First-principles data

β-silicon nitride, substitutional Au on the Si site, charge state -3, off-center Au, free-carrier scattering neglected, defect concentration 1×10²⁰ cm⁻³, directionally averaged | PBEsol (partly with r2SCAN force constants) + T-matrix and Boltzmann transport (remark: the same calculation in r2SCAN missed its lab check on dopants that give free carriers; the defect's scattering is probably a little low; this method makes the pure crystal's conductivity far too high) | phonon heat conductivity at a temperature of 200 K: 40.6 W m-1 K-1 | phonon heat conductivity at a temperature of 400 K: 30.6 W m-1 K-1 | phonon heat conductivity at a temperature of 600 K: 25.0 W m-1 K-1
antiparallel-stacked PtS₂ bilayer (interlayer sliding, AbC AcB → AbC BaC), under 1 GPa of vertical compressive stress, atomic planes lettered upward, capitals mark anions | r2SCAN+rVV10 (remark: not checked against measurements) | lattice constant (fixed at the monolayer value): 3.527 Å | change in electrostatic potential difference across the slab (vacuum above minus vacuum below): -235.4 mV | 2D ferroelectric polarization (half the magnitude of the out-of-plane dipole change per area on switching): 1.042 pC/m | interlayer sliding barrier: 31.32 meV per unit cell | interlayer slip barrier per unit interface area: 2.906 meV Å⁻² | theoretical shear strength for interlayer slip: 720 MPa
LaF₃ (0001), ligand transfer F* + SiCl4 → Cl* + SiFCl3, which hands Cl to a top La atom (originally bonded to 9 F), lateral cell area of 1.33 nm² | rev-vdW-DF2//r2SCAN+rVV10 (remark: r2SCAN+rVV10 missed its lab check on barriers; other bonds change too) | intrinsic activation energy (relative to the adsorbed reactant): 0.38 eV | ETS relative to the separated reactants: -0.04 eV | Ea,rev (from the adsorbed products): 1.04 eV | overall barrier height with desorption, max(Ej − Ei) for state j after state i: 0.50 eV
conversion of TaCl₂* + H* to TaCl* + HCl* on the N termination of ε-TaN(101̄1) | harmonic transition-state theory on optB88-vdW//rev-vdW-DF2 (remark: the same calculation in rev-vdW-DF2 missed its lab check on barriers; freeing the products takes more than this barrier; probably too high; only an estimate, as no saddle converged; a reactant or product has no intact minimum) | log₁₀(k1/s⁻¹), forward step, per site with θ = 1 for each adsorbed reactant, T = 200 °C: -15.9 | log₁₀(k1/s⁻¹), forward step, per site with θ = 1 for each adsorbed reactant, T = 300 °C: -10.4 | log₁₀(k1/s⁻¹), forward step, per site with θ = 1 for each adsorbed reactant, T = 400 °C: -6.5
Al substituting for Ni at the Σ7 (321)[-111] symmetric tilt grain boundary in CsCl-type NiAl, one antisite atom per 0.92 nm² | RPBE (remark: not checked against measurements) | ΔW_sep per antisite atom (Rice-Wang, negative for embrittlement), antisite atom at its as-cleaved position: -0.32 eV
Y/Mo-codoped ZrO₂ in the antipolar Pbca phase, 12.5 cation% Y and 6.25 cation% Mo, no applied stress, one SQS realization with cell contents Zr₂₆Y₄Mo₂O₆₄ | r2SCAN+rVV10 (remark: not checked against measurements) | smallest pseudocubic lattice constant: 5.064 Å | bpc (apc ≤ bpc ≤ cpc): 5.108 Å | longest pseudocubic lattice constant: 5.280 Å
a-Ga-Zn-O (cation ratio Ga:Zn = 1:5), Ga atom (bonded to 4 O; 3.86 Å from the defect) at an O vacancy holding two H (charge +2; as one H on metal and a hydroxyl; the missing O was bonded to 4 Zn; nearest metals Zn at 2.1 Å, Zn at 2.2 Å, Zn at 2.3 Å, Zn at 2.8 Å and Zn at 3.7 Å) | LAK on r2SCAN geometries (remark: such values missed their lab check; a learned potential made the glass) | ⁷¹Ga C_Q: -16.5 MHz
gas-phase reaction GeMe2(NMe2)2 → GeMe(NMe2)2 + Me | a collision-limit estimate on ωB97M(2)//PBE0-D3(BJ) (remark: not checked against measurements) | log10 of an upper bound on the high-pressure rate constant in s⁻¹ at 200 °C: -17.5 | log10 of an upper bound on the high-pressure rate constant in s⁻¹ at 300 °C: -11.2 | log10 of an upper bound on the high-pressure rate constant in s⁻¹ at 400 °C: -6.7
titanium disilicide [Fddd, no. 70], free-standing wire, 0.95 nm across and running along [010],, crystal axes a, b, c in increasing length, each repeating unit containing 42 atoms as Ti₁₄Si₂₈ | RPBE on rescaled r2SCAN geometries (remark: this method missed its lab check on elements' work functions; partly reconstructed from the ideal cut) | workfunction ϕ: 3.80 eV
hydroxylated (101) surface of α-cristobalite SiO₂ with 4.9 single silanol groups nm⁻², etch step (*O)3Si(OH) + HF(g) + HF(g) → (*O)2SiF(OH) + *OH + HF(g) (HF breaking the Si-O back bond, with a second HF as the proton's relay), lateral cell area of 1.63 nm² | r2SCAN+rVV10 (remark: this method missed its lab check on barriers) | intrinsic activation energy (relative to the adsorbed reactant): 1.39 eV | ETS relative to the separated reactants: 0.02 eV | Ea,rev (from the adsorbed products): 0.69 eV
Sn-substituted anatase TiO₂ (1 Sn on Ti sites per 8 formula units), (001) film coherently strained by -2% in plane, P4̄2m, undistorted anatase frame with a ≤ b, monodomain at 0 K and fixed strain | GGA-PBEsol (remark: the same calculation in r2SCAN+rVV10 missed its lab check) | secant permittivity along the film normal between ±1 MV/cm: 23.7 | induced OOP polarization at a bias field of 1 MV/cm: 2.01 μC/cm² | ESD (1 MV/cm, field normal to film): 0.99 J/cm³
wurtzite gallium nitride [P6₃mc, no. 186], substitutional Fe on the Ga site, charge -1, spin 2, about Cs symmetry, nucleus: Ga with 4 N at 1.90 to 1.96 Å, 3.18 Å from the atom with the most spin, mean of 2 alike | DD-PBE0 on HSE06 geometries (remark: the isotropic part lacks core polarization) | isotropic hyperfine parameter a(⁶⁹Ga): 4.31 MHz | axial hyperfine coupling constant b of ⁶⁹Ga (with A∥ = a + 2b): 0.49 MHz
YAl3N4 [Cm], Zn on Y's site, an ordered alloy | r2SCAN with HSE06 band edges (remark: such peaks were too low in GaN; this method missed its lab check on levels) | vertical emission energy for radiative electron capture by the 0 state: 1.75 eV
c-Si (Fd-3m) at a substitutional N doping level of 3.9×10²⁰ cm⁻³ (atomic fraction 0.781%), non-SOC calculation, ordered array of charge-neutral dopants, undoped r2SCAN cell parameters, dopant point group 3m | r²SCAN (remark: not checked against measurements; another form is close in energy, and other methods may prefer it) | EV(doped) − EV(undoped) with the host cores aligned: -0.011 eV | spectral weight retained by the valence band edge: 94 % | N share of the VB edge: 1.0 % | VB edge exchange splitting (minority spin minus majority spin): -0.007 eV | host-core-aligned shift of the conduction band minimum (CBM) with doping: -0.039 eV | Bloch character retained by the conduction band edge: 52 %
Pt₅AgP [P4/mmm, no. 123], r²SCAN geometry | LAK (remark: the lattice has imaginary phonons at 295 K in one or more functionals) | a-axis ρ₀λ figure of merit in the constant-mean-free-path approximation: 9.37 ×10⁻¹⁶ Ω m² | ρλ along the c axis at constant λ: 8.97 ×10⁻¹⁶ Ω m² | ρλ (constant λ, from direction-averaged σ): 9.23 ×10⁻¹⁶ Ω m²
Ir(111) with a quarter monolayer of O adsorbed at fcc hollows in a (2×2) pattern, Ru atom (bonded to H and 10 C) of intact adsorbed Ru(EtCp)2, θ = 0.98 nm⁻² | RPBE ΔSCF on r2SCAN+rVV10 geometries (remark: not checked against measurements; partly dissociated, with a bond stretched by over 18%; less sure for a transition metal in a compound) | core-level Ru 3d5/2 binding-energy shift (relative to Ru bonded to 10 C in gaseous Ru(EtCp)2, after adding the adsorbate-free surface's work function): 0.76 eV